(010) Mg₂CdHgSe₄ surface [Cm], 10.7 Å film / DFT (PBEsol) / calculated minimum direct band gap: 1.567 eV
Sc₃InAl₂N₆ [C2/m], V_N⁰ (next to 3 Al and 3 Sc), 36-atom cell / DFT (LDA) (remark: doubtful) / calculated largest energy gap near the Fermi level: 0.413 eV
Cs3AuO [P63/mmc], (10-10) surface, 6.7 Å film / vdW-DF3-opt1 (remark: doubtful: it includes the strain energy of another functional's geometry) / surface energy σ: 0.15 J m-2
Ca₃CoMnO₆ [R-3c], V_Co⁰, 44-atom cell / r2SCAN+rVV10 / total spin magnetic moment of the cell: 23 μB / highest spin magnetic moment among all atomic sites: 2.870 μB
Ba₂AlSbO₆ [Fm-3m], Cd_Al, 1 in 4 / PET-MAD-S 1.6 (machine-learned potential) / substitution energy E_sub: 6.01 eV
(110) Y₂V₂O₇ surface [C2/m], 10.7 Å film / DFT (r2SCAN) / surface energy σ: 0.99 J m-2
(100) SrLa₄Pt₄ surface [I4/m], 4.8 Å film / hybrid DFT (HSE06) / calculated band gap: 0.00 eV
(100) Fe₄Pd₄Ni surface [I4/mmm], 8.0 Å film / DFT (PBEsol) / density of states within about 0.2 eV of the Fermi energy: 0.973 states/eV per atom / spin polarization P close to the Fermi level: -68.21 % / highest spin magnetic moment among all atomic sites: 2.931 μB
(11-20) Nb₃PdS₆ surface [R-3], 5.8 Å film / r2SCAN+D3(BJ) / vacuum work function: 5.39 eV
(11-20) BaThSb₂ surface [R-3m], 4.6 Å film / DFT (r2SCAN) / electron affinity (EA): 2.76 eV
LaScVAsO₈ [I-4m2] / hybrid DFT (HSE06) / median photon energy hν for optical transitions: 9.924 eV / mixing energy relative to Sc₂VAsO₈ and La₂VAsO₈ in the I-4m2 structure: 46.37 meV per atom
MnSn [P6/mmm] / hybrid DFT (HSE06) / calculated band gap: 0.00 eV
Ga₇AlP₃As₅ [Cm] / HISS+SOC / calculated largest energy gap near the Fermi level: 2.115 eV / calculated energy of the lowest unoccupied state relative to the highest occupied state: 2.115 eV
(10-10) MgRh₂ surface [P6₃/mmc], 13.2 Å film / rev-vdW-DF2 (remark: doubtful: it includes the strain energy of another functional's geometry) / surface energy σ: 1.82 J m-2
(11-20) TiVMo₂N₄ surface [P3m1], 4.2 Å film / HSEsol+SOC / density of states within about 0.2 eV of the Fermi energy: 0.236 states/eV per atom
CuI [P-3m1], Br substituting for I, 1 in 18 / rVV10 / calculated largest energy gap near the Fermi level: 1.308 eV / calculated energy of the lowest unoccupied state relative to the highest occupied state: 1.308 eV [measured: undoped CuI (sphalerite, F-43m): band gap = 2.95 eV (298 K, direct)]
La12Y3In [P4/mmm], neutral La-on-Y antisite (site 1 of 2), 32-atom cell / HISS / density of states within about 0.4 eV of the Fermi energy: 1.151 states/eV per atom
calcium fluorotitanate (CaTiF₆) [C2/m] / LAK / calculated minimum direct band gap: 5.562 eV
Nb₆IrAu [Pm-3] / hybrid DFT (HSE06) / E_f: -0.33 eV atom⁻¹
Al₃InNPAs₂ [Pmm2] / hybrid DFT (HSE06) (remark: doubtful: it includes the strain energy of another functional's geometry) / mixing energy relative to In₄NPAs₂ and Al₄NPAs₂ in the Pmm2 structure: -10.78 meV per atom
NaCa₂AgBr₆ [R3], Lu_Ca (site 1 of 2), 1 in 6 / hybrid DFT (HSE06) / calculated largest energy gap near the Fermi level: 3.488 eV / calculated energy of the lowest unoccupied state relative to the highest occupied state: 0.574 eV / total spin magnetic moment of the cell: 1 μB / highest spin magnetic moment among all atomic sites: 0.303 μB
Zr2Pt2GaAl [Amm2] / DFT (PBEsol) / mean atomic volume: 16.8 Å3/atom
La₂CoNiN [P4/mmm] / N12 / density of states within about 0.4 eV of the Fermi energy: 0.700 states/eV per atom
(100) stannite copper iron tin sulphide surface, 13.5 Å film / DFT (LDA) (remark: not the ground state) / surface energy σ: 1.03 J m-2
ScSb₃Se₆ [Cm], V_Sb⁰ (site 1 of 3), 30-atom cell / r2SCAN0 / calculated largest energy gap near the Fermi level: 0.748 eV
ZrCr₃Mo₃P₄ [P-6m2] / SevenNet-l3i5 (machine-learned potential) / Voigt–Reuss–Hill shear modulus: 62.82 GPa / Hill-averaged Young's modulus: 171.2 GPa / elastic constant C11: 273.7 GPa / elastic constant C12: 172.1 GPa / elastic constant C13: 174.9 GPa / elastic constant C33: 276.8 GPa
AgPb₂ClBr₄ [C2/m], In_Pb, 1 in 6 / DFT (r2SCAN) / a-axis lattice constant: 13.14 angstrom / b lattice parameter: 4.195 angstrom / c lattice constant: 8.980 angstrom / mean dopant-site bond length (CN = 8): 3.214 angstrom / atomic volume change ΔΩ/Ω_0: 0.602 %
In2SeS [Pmn21] / hybrid DFT (HSE06) / mean atomic volume: 26.9 Å3/atom
(100) BaMgGa₃ surface [I-4m2], 13.5 Å film / hybrid DFT (HSE06) / density of states within about 0.2 eV of the Fermi energy: 0.377 states/eV per atom
RuInI₆ [C2], two-dimensional crystal, 2 layers / rev-vdW-DF2 / highest spin magnetic moment among all atomic sites: 0.647 μB
WMo3Se7Te [Pm], neutral Se vacancy (site 7 of 7), 24-atom cell, from the pure elements / hybrid DFT (HSE06) (remark: doubtful: it includes the strain energy of another functional's geometry) / E_f: 3.10 eV
Sn₃Pb₃O₈ [Pm] / SevenNet-0 (machine-learned potential) (remark: doubtful: it relaxed to a cell whose proportions differ from the given one's by over 8%) / mean atomic volume: 17.5 Å3/atom